| crystal | space group | case | method | surface formation energy [J/m²] |
|---|---|---|---|---|
| Cu2ZrSi2 | #139 | (100) surface plane, 11.2 Å thick | PBEsol | 1.96 |